* wolframite indium tantalate, gap: G0W0, wavelength: 532, pitch: 239, height: 266: r2SCAN with the gap of G0W0 from r2SCAN, with independent particles thin-film refractive index (n) at λ = 532 nm 2.07, imaginary refractive index k of the film at 532 nm 0.00